Q: What does harmonic transition-state theory on optB88-vdW//rev-vdW-DF2 give for Mo(PF)F* dissociation into MoF* and PF* on Mo(110) (remark: the same calculation in rev-vdW-DF2 missed its lab check on barriers)?
A: The log10 k_f(200 °C) in s⁻¹ is 3.9, the log10 k_f(300 °C) in s⁻¹ is 5.5, the log10 k_f(400 °C) in s⁻¹ is 6.6 and the lg(k_rev/s⁻¹) at 300 °C, site-normalised, unit coverages is 6.2.

Task: estimate the harmonic transition-state theory on optB88-vdW//rev-vdW-DF2 result for the reaction Ru(cyclo[C(CH(CH3)2)CHCHC(CH2)CHCH])(tmm)* → Ru(tmm)* + cyclo[C(CH(CH3)2)CHCHC(CH2)CHCH]* on Ru(0001) (tmm: trimethylenemethane) (remark: the same calculation in rev-vdW-DF2 missed its lab check on barriers; close to its periodic image, so may depend on the cell's size; the barrier may be too low, as DFT didn't follow the whole path).
Answer: log10 k_f(200 °C) in s⁻¹ 6.6, log10 k_f(300 °C) in s⁻¹ 7.5, log10 k_f(400 °C) in s⁻¹ 8.2 and lg(k_rev/s⁻¹) at 300 °C, site-normalised, unit coverages 5.5